Compound	Space group	Case	Method	Remark	Result
orthorhombic TiAg4Al	Cmmm	-	EAM (force field)	-	atomic volume 18 Å³/atom
monoclinic Ca3Tl3SeS2Cl3	Cm	+2% uniaxial strain along [100], other dimensions held	DD-r²SCANH	-	calculated electronic band gap 4.0 eV
orthorhombic ScIrGa2	Cmcm	-	PBEsol	-	density of states within about 0.2 eV of the Fermi energy 0.595 states/eV per atom; Hill shear modulus 35.97 GPa; modulus of elasticity (Hill average) 98.90 GPa; Poisson's ratio νH in the Hill approximation 0.375; speed of sound (longitudinal, polycrystalline) 4.344 km/s; polycrystalline transverse sound velocity 1.944 km/s
hexagonal YNiRh	P-6m2	-	MACE-MPA-0 (machine-learned potential)	-	bulk modulus B0 119 GPa
Si5C	P-6m2	-3% uniaxial strain along [1-100], other dimensions held	PET-OMAD-S (machine-learned potential)	-	softest optical mode frequency at q = 0 (negative if unstable) 58.09 cm-1
rhombohedral ScIn2AlN4	R-3m	+1.2% biaxial strain in the (0001) plane	LDA	-	E_strain 4.461 meV/atom; ⟨σ∥⟩ (tension positive) 5.593 GPa
orthorhombic Au5Ag	Cmmm	+1% uniaxial strain along [010]	PBEsol	-	density of states within about 0.2 eV of the Fermi energy 0.273 states/eV per atom; E_strain 0.270 meV/atom; σ_uniaxial (tensile > 0) 0.692 GPa
MgZn5S3Se3	P3m1	+2.4% biaxial strain in the (0001) plane, other dimensions held	OFR2	-	E_strain 12.07 meV/atom; ⟨σ∥⟩ (tension positive) 3.759 GPa
monoclinic Al3Tl2P3S3	Pm	-	PBEsol	doubtful	harmonic mean of the directional hole effective masses 1.220 m_0
cubic WPtCuZn	F-43m	-	GAM	-	formation energy from the elements 0.3 eV per atom
monoclinic Mg4TaNbN6	Cm	+0.8% biaxial strain in the (100) plane	PBEsol+DMFT	-	largest lasting magnetic moment of any d shell in the paramagnetic regime 0.000 Bohr magnetons; maximum instantaneous local moment of a d shell 1.548 Bohr magnetons
AlB2P2As	Imm2	at 7.5 GPa	HSE06	-	longest center-to-vertex distance in the B coordination polyhedron 2.047 Å; relative volume variation -5.134 %
hexagonal RbCsSc2S4	P-6m2	-	HSE06	-	calculated electronic band gap 2.8 eV
Ta2WVP4	P-6m2	-	r²SCAN	-	atomic volume 15 Å³/atom
tetragonal Rb2KPdF6	I4/m	-	r²SCAN	-	density of states within about 0.4 eV of the Fermi energy 0.286 states/eV per atom
tetragonal ZnGa2GeN4	I-42m	on the lattice of ZnAl2GeN4	r²SCAN	-	⟨dNN⟩ 1.880 Å; mean Ga-site bond distance (CN = 4) 1.920 Å